First-principles data

## RuVO₄ (P2₁/c, #14)
r2SCAN results
maximum on-site magnetic moment: 0.54 μB
μ0M: 0.09 T
absolute value of the spin polarization at EF: 47 %
E(lowest non-FM order) − E(FM): -8 meV per magnetic atom